Calculated properties

* α-cristobalite SiO2(101) with 4.9 single silanols per nm², etch step (*O)SiF3 + ClF3(g) → *OClF2 + SiF4(g) (ClF3 breaking the last Si-O back bond; once the site has reacted with 2 HF), 1.63 nm² cell: HSE06-D3(BJ)//r2SCAN+rVV10 with a ωB97M-V cluster correction (remark: r2SCAN+rVV10 missed its lab check on barriers; a higher saddle may lie on the way; a lower path may exist; the saddle covers only a later part of the step; the saddle covers only part of the step) reverse activation energy relative to the adsorbed products 0.74 eV